Formula  Symmetry  Functional  Result
monoclinic C₁₄H₂₀O₃S  C2, no. 5  r²SCAN+rVV10  convex hull distance ΔE_hull 171 meV/atom; cohesion energy 4.58 eV/atom; density ρ 1.31 g/cm³
triclinic Y₅Co₂In₂  P1̄, no. 2  r²SCAN  ΔH_f -0.27 eV/atom
Na4MoO2N2  P-1  r²SCAN  elastic tensor component C11 102 GPa; elastic tensor component C12 30.9 GPa; elastic tensor component C13 36.9 GPa; elastic tensor component C22 104 GPa; elastic tensor component C23 30.8 GPa; elastic tensor component C33 87.5 GPa
orthorhombic CaMg₃Zn₄  Pmma, no. 51  r²SCAN  spectral reflectance R(λ) at 450 nm 78 %; spectral reflectance R(λ) at 550 nm 81 %; spectral reflectance R(λ) at 633 nm 81 %; spectral reflectance R(λ) at 650 nm 81 %